Q: What does harmonic transition-state theory on optB88-vdW//rev-vdW-DF2 give for the reaction Ru(Me-amd)* → Ru* + Me-amd* on Al-terminated RuAl(100) (Me-amd: N,N'-dimethylacetamidinate) (remark: the same calculation in rev-vdW-DF2 missed its lab check on barriers)?
A: The log10(kf/s⁻¹) at 200 °C is 7.1, the log10(kf/s⁻¹) at 300 °C is 7.9, the log10(kf/s⁻¹) at 400 °C is 8.4 and the log10 of the reverse rate constant in s⁻¹ at 300 °C, per site at unit coverages is 0.1.

Q: What does rev-vdW-DF2 give for CHCHC* dissociation into CHCC* and H* on the Si-terminated C49-TiSi₂(021) surface (a < c < b) (remark: this method missed its lab check; a much lower path may exist)?
A: The activation barrier relative to the adsorbed reactant is 1.53 eV.

Task: estimate the r2SCAN meta-GGA result for an O atom (bonded to 1 Ga and 2 Zn; 2.92 Å from the defect) at interstitial H (charge -1; as a hydroxyl; nearest metals Zn at 2.4 Å, Ga at 2.6 Å, Ga at 2.7 Å, Zn at 3.0 Å and Ga at 3.0 Å) in amorphous In-Ga-Zn oxide (In:Ga:Zn = 1:1:2) (remark: not checked against measurements; a learned potential made the glass; metals trap two of the electrons, and in HSE06 such forms are almost never as stable as charge +1; without the cell's charged background, about 0.2 eV higher per unit of positive charge; with the core hole its sign may differ).
Answer: O 1s binding energy shift in the initial-state approximation, relative to the O mean in the pristine film -0.46 eV and initial-state ΔBE(O 1s) vs. the same atom without the defect 0.05 eV

Task: estimate the r2SCAN+rVV10 result for initially bare GaN(101̄0) after substitution of 4.1 N per nm², each by 3 Cl (0.99 nm² cell) (remark: a rebuilt layer, which a real surface needn't reach; from a provisional projection).
Answer: initial-state average ICOHP of the back bonds to N left unbroken, for surface Ga that gains 1 added Cl neighbours -5.92 eV and average Ga-N back-bond ICOHP after surface modification (unbroken bonds, surface Ga with 1 added Cl) -5.98 eV

Task: estimate the scalar-relativistic CCSD(T) result for an isolated system of one neutral titanium atom and one neutral selenium atom (lowest electronic state found, spin-unrestricted) (remark: less sure, as one determinant describes the pair poorly; unlike r2SCAN's).
Answer: Nα − Nβ at R = 1.1 Å 2

Task: estimate the r2SCAN+rVV10 result for polar orthorhombic (Pca21) HfO₂ (clamped to the polar phase's (001) plane at +3% biaxial strain, in its own lowest orientation).
Answer: cell volume per cation 34.32 Å3 and mean biaxial stress (tension positive) 9.6 GPa

Q: What does rev-vdW-DF2//r2SCAN+rVV10 give for the ligand transfer F* + AlCl2(CH3) → Cl* + AlFCl(CH3), which hands Cl to a top Ga atom (originally bonded to 3 F and 2 O) on fluorine-passivated β-Ga₂O₃(010) with 11.6 fluorine atoms per nm² (1.37 nm² cell) (remark: not checked against measurements; the surface is metastable, as it has a lower form)?
A: The binding energy of the reactant on the surface before reaction (negative if bound) is -2.24 eV, the overall reaction energy, separated reactants to separated products is -0.64 eV, the reaction energy before product desorption, relative to the separated reactants is -2.16 eV and the desorption energy of the product molecule is 1.51 eV.

Task: estimate the RPBE//rev-vdW-DF2 result for MoOBr* dissociation to MoO* + Br* at the (110) surface of molybdenum.
Answer: activation barrier relative to the adsorbed reactant 0.36 eV